O vacancy near the interface of Hf0.5Zr0.5O2/SiO2 on the Si(001) substrate, interface 4 (bottom Si(001) face against a-SiO2), d = 1.3 Å into the SiO2, site bonded to 2 Si atoms by HISS (remark: one site in one model; a metastable level in HSE06; the same calculation in HSE06 missed its lab check) => E(+2/+1) − EV, with EV of Si 0.28 eV
CH3CH(CH3)NCH2* dissociation to CH3CH(CH3)NCH* and H* on NiSi(010) with mixed Ni/Si termination (indexed with b < a < c) by harmonic transition-state theory on optB88-vdW//rev-vdW-DF2 (remark: the same calculation in rev-vdW-DF2 missed its lab check on barriers) => log10(k1/s⁻¹), forward step, T = 200 °C 3.6, log10(k1/s⁻¹), forward step, T = 300 °C 5.3, log10(k1/s⁻¹), forward step, T = 400 °C 6.5, log10(k_rev/s⁻¹) at 300 °C, per site at unit coverages 5.9, log₁₀ of the surface reaction probability per collision from the gas phase at 300 °C 0.0
clean Si(100) surface with the p(2×2) buckled-dimer reconstruction, one impact of a neutral 50 eV Xe atom, projectile launched perpendicular to the surface, aimed to miss top-layer silicon by 1.79 Å and silicon 1.4 Å deep by 0.84 Å, 0 K substrate, depths taken from the highest host atom, negative above it by r2SCAN molecular dynamics (remark: one trajectory, not a mean) => increase in potential energy at t = 48.9 fs 10.98 eV, increase in potential energy at t = 175 fs 34.87 eV, increase in potential energy at t = 457 fs 23.47 eV, increase in potential energy at t = 751 fs 18.63 eV, increase in potential energy at t = 1045 fs 13.71 eV
zirconium diboride (ZrB2) in P6/mmm, oxygen diffusing interstitially, parallel to the (001) plane, where diffusion is fastest, p(O2) = 1 bar, dilute limit, compound formation neglected by RPBE + harmonic transition-state theory on rescaled r2SCAN geometries and vibrations (remark: not checked against measurements) => base-10 logarithm of the permeability in atoms per meter per second at 100 °C -20.9, base-10 logarithm of the permeability in atoms per meter per second at 400 °C -3.9, base-10 logarithm of the permeability in atoms per meter per second at 800 °C 4.2
α-cristobalite SiO2(101) surface with 4.9 single silanol groups per nm², gain peak (mostly the antisymmetric C-H stretch of CH2 bonded to C and Ru) in the infrared difference spectrum (after less before, reacting groups only, field normal to the surface, 20 cm-1 line width) of the step O-H* + Ru(EtCp)(dmpd) → O-Ru(dmpd)* + EtCpH (dmpd = 2,4-dimethylpentadienyl), 1.6 nm² per periodic cell by r2SCAN+rVV10 (remark: not checked against measurements; the product may have lower forms) => increase in infrared intensity per cell (equivalent single line of the same height) 2.3 km/mol
pristine C54 TiSi2(001), surface Ti atom (bonded to H and 8 Si; 0.1 Å below the adsorbate-free surface's top heavy atom) beside reacted AlHMe2 (split into C2H6Al (on Si and Ti) and H (on Si and Ti)), adsorbed at a surface density of 0.64 × 10¹⁴ per cm² by RPBE ΔSCF on r2SCAN+rVV10 geometries (remark: its lab check passed, but had no case like this; the thin slab distorts; the surface is metastable, as it has a lower form; other products may be lower) => Ti 2p3/2 chemical shift referenced to the substrate's own Ti 2p3/2 line 0.32 eV
Si-H oxidation in SiF3-H by H2O2 with F⁻ in water, +3 explicit H2O, [preassociated etchant] = 1 M, stepwise oxidation by LC-ωPBE-D3(BJ)/SMD//B3LYP-D4 (remark: this method missed its lab check; the change with temperature is unreliable) => log10 of the per-bond transition state theory rate in s⁻¹ at 80 °C with 1 M preformed etchant complex -1.1
aqueous-phase H3PO4 attack cleaving the Zr–N linkage of the Zr(OH)3-NHZr(OH)3 cluster representing an oxidized zirconium nitride surface, 3 additional explicit water molecules, 1 M etchant, pathway in which the metal first binds the incoming group by ωB97M-V/C-PCM//B3LYP-D4 (remark: this method missed its lab check; the change with temperature is unreliable; the metal has fewer neighbors than in many solids, so may react far more easily than its film; the metal may hold too few waters; ωB97M-V's barriers on metals are below measured ones; forms with a further bridge, which can be much lower, were left out) => log10 k (Eyring, per bond, k in s⁻¹, 80 °C, 1 M etchant) 1.9, log10 k (Eyring, per bond, k in s⁻¹, 160 °C, 1 M etchant) 4.0
wurtzite zinc(II) oxide in P63mc, molybdenum-on-zinc substitution, defect conc. 1E20/cm3, q = +2, 2 unpaired e⁻, directional avg., excl. free-carrier scattering by r2SCAN + T-matrix and Boltzmann transport (remark: this method missed its lab check on dopants that give free carriers; the defect's scattering is probably a little low; leaves out scattering by the defect's spin or reorientation; rough, as an atom is too loosely held to be harmonic; its structure depends on the supercell's size) => κph at room temperature for a 20 nm phonon-boundary scattering length 8.81 W m-1 K-1, κph at room temperature for a 100 nm phonon-boundary scattering length 15.2 W m-1 K-1, κph at room temperature for a 1000 nm phonon-boundary scattering length 21.8 W m-1 K-1
ferroelectric LiTaO3 in R3c, Au on Ta's site, with the pure elements as reservoirs by HSE06 (remark: a hybrid suits this metal reservoir poorly; not checked against measurements) => formation energy for EF in the middle of the band gap 12.71 eV, stable charge state q at midgap EF -2 e, defect formation energy of the +4 charge state for EF at the valence band edge 9.89 eV, defect formation energy of the +3 charge state for EF at the valence band edge 10.39 eV, defect formation energy of the +2 charge state for EF at the valence band edge 11.04 eV, defect formation energy of the +1 charge state for EF at the valence band edge 11.91 eV
amorphous Al2O3 on an amorphous InGaZnO4 substrate, Al atom (bonded to 4 O at 1.74 to 2.15 Å and 1 S at 2.35 Å; bonded to the added S; 3.3 Å into the amorphous Al2O3 from the interface) at an O vacancy with added S (charge +2; 5.6 Å into the amorphous Al2O3 from the interface) in a stack by r2SCAN ΔSCF on HSE06 geometries (remark: atoms' shifts narrowly missed their lab check; one small model of the interface; includes a wider rearrangement of the stack; the frozen core made Al's shifts 12% off in test molecules) => Al 2p binding energy shift relative to the average inside the defect-free amorphous Al2O3 0.82 eV
cleavage of the Si–O bond by H3PO4 in water for the Si(OH)F2-OSiH3 cluster model of SiO2, 2 additional explicit water molecules, 1 M etchant, associative mechanism by B3LYP-D4/C-PCM (remark: this method missed its lab check) => increase in Gibbs energy at 25 °C across the pair of points setting the barrier in ωB97M-V 45.2 kJ mol⁻¹
amorphous GaZnO_x (Ga/Zn = 1/5), O atom (neighbours Zn at 1.88 Å (which has 4 O), Zn at 1.95 Å (4 O), Zn at 1.99 Å (4 O), Zn at 2.02 Å (4 O); 2.68 Å from the defect) at an O vacancy with one H 2.3 Å away (charge -1; as H on metal; the missing O was bonded to 2 Ga and 1 Zn; the metals nearest to the vacant site are Ga at 1.6 Å, Ga at 1.8 Å, Zn at 2.5 Å, Zn at 2.9 Å and Zn at 3.3 Å) by r2SCAN (remark: not checked against measurements; a learned potential made the glass; metals trap two of the electrons, and in HSE06 such forms are almost never as stable as charge +1; without the cell's charged background, about 0.2 eV higher per unit of positive charge; with the core hole its sign may differ) => O 1s XPS binding energy shift (initial-state approximation) referenced to the mean of all O sites in the defect-free film -0.67 eV, defect-induced initial-state shift in the O 1s binding energy of the same atom -0.48 eV
α-quartz germanium oxide in P3121, magnesium-on-germanium substitution, net magnetization 4 μB (q = +2), 3 μB (q = +1), metastable geometry for q = +1 by r2SCAN (remark: it has rearranged away from the named sites; the same atoms are lower as another defect; the spin is unsure; one charge would lose its carrier to a band) => mass-weighted lattice relaxation ΔQ between the +2 and +1 charge states 12.42 amu^½ Å, max. atomic displacement, +2/+1 1.74 angstrom
polar orthorhombic (Pca21) ZrO2 with Sn on 6.25% of the cation sites, ε_biax = +2%, (111) film, one Zr30Sn2O64 SQS, monodomain, axes: 1 long, 3 along P (P = 0 in fluorite) by LDA (remark: not checked against measurements) => second-order elastic constant C44 80 GPa, second-order elastic constant C55 66 GPa, second-order elastic constant C66 109 GPa
Ti atom dissolved interstitially in amorphous Si2N2O, total charge +2, EF halfway between the band edges, sample mean over cells with the metal at each cell's lowest-energy site by HSE06 on r2SCAN geometries (remark: not checked against measurements; a learned potential made the glass; the guest binds to a flaw of the glass in some cells) => solution energy relative to an isolated Ti atom -4.26 eV